First-principles data

r2SCAN+D3(BJ) predicts that monoclinic As2Mo9Nb3S6Se16 (space group Cm) (distant dopant pair) has a density of states within about 0.4 eV of the Fermi level of 0.426 states/eV per atom and an interaction energy of the pair (negative for attraction) of -0.057 eV.

LDA predicts that a substitutional In impurity at the Ge site in hexagonal Ge3Hf5 (space group P6_3/mcm) (sublattice concentration 1/12) has a density of states within about 0.4 eV of the Fermi level of 0.519 states/eV per atom.

WC gives a substitutional Mo impurity at the W site in orthorhombic HfSiW (space group Pnma) (doped with 25% molybdenum) a density of states within about 0.4 eV of the Fermi level of 0.418 states/eV per atom.

GGA-PBEsol predicts that C15 TaV2 has a density of states within about 0.4 eV of the Fermi level of 1.313 states/eV per atom.

rVV10 predicts that AgCuS6 (space group P-1) has a density of states within about 0.4 eV of the Fermi level of 0.328 states/eV per atom.

MS-PBEl predicts that a neutral Ni vacancy (next to 4 Co, 6 Fe and 2 Ni) in monoclinic Co3Fe4Ni3 (space group Pm) (40 atoms/cell) (remark: doubtful: the cells may differ in a second way, such as a distortion that only some of them made, so their differences needn't come from the stated change) has a density of states within about 0.4 eV of the Fermi level of 0.779 states/eV per atom, a spin polarisation near the Fermi level of -57.01 %, a net spin moment of the cell of 72.11 μB and a largest spin moment on one atom of 2.777 μB.

TM predicts that a neutral Fe vacancy (3-fold site) in orthorhombic B2Fe6Si (space group Immm) (36 atoms/cell) has a density of states within about 0.4 eV of the Fermi level of 0.795 states/eV per atom, a spin polarisation near the Fermi level of -27.10 %, a net spin moment of the cell of 38.42 μB and a largest spin moment on one atom of 1.972 μB.

r²SCAN predicts that a substitutional Pd impurity at the Ni site in tetragonal NiRh3Zn4 (space group P4/mmm) (sublattice concentration 1/4) (remark: doubtful) has a density of states within about 0.4 eV of the Fermi level of 0.522 states/eV per atom.

r²SCAN gives a neutral Zr vacancy in trigonal N4Y3Zr2 (space group P-3m1) (36 atoms/cell) a density of states within about 0.4 eV of the Fermi level of 0.416 states/eV per atom.

WC gives monoclinic As3BiGa3In (space group Cm) a density of states within about 0.4 eV of the Fermi level of 0.161 states/eV per atom.

GGA-PBEsol predicts that a neutral O interstitial in Sc2PBi (space group R-3m) (28-atom cell) has a density of states within about 0.4 eV of the Fermi level of 0.495 states/eV per atom.

r2SCAN+rVV10+SOC gives a substitutional Al impurity at the Ge site (site 1 of 2) in hexagonal GeNi2 (space group P-62m) (sublattice concentration 1/9) a density of states within about 0.4 eV of the Fermi level of 0.552 states/eV per atom.

mBEEF gives a neutral Ag vacancy (next to 10 Ag and 2 Cr) in tetragonal Ag8Cr (space group I4/mmm) (27 atoms/cell) a density of states within about 0.4 eV of the Fermi level of 0.280 states/eV per atom, a net spin moment of the cell of 14.07 μB and a largest spin moment on one atom of 4.141 μB.

OFR2 gives a substitutional Ti impurity at the Sc site (site 1 of 2) in monoclinic S2Sc3Si (space group C2/m) (sublattice concentration 1/15) a density of states within about 0.4 eV of the Fermi level of 0.368 states/eV per atom.

GGA-PBEsol predicts that a substitutional Fe impurity at the vanadium site in cubic Br6Fr2V (space group Fm-3m) (sublattice concentration 1/4) has a density of states within about 0.4 eV of the Fermi level of 0.477 states/eV per atom, a spin polarisation near the Fermi level of 48.80 %, a net spin moment of the cell of 4.867 μB and a largest spin moment on one atom of 1.859 μB.

r²SCAN gives a neutral Pd vacancy in cubic Pd3Rh (space group Pm-3m) (32 atoms/cell) a density of states within about 0.4 eV of the Fermi level of 1.572 states/eV per atom.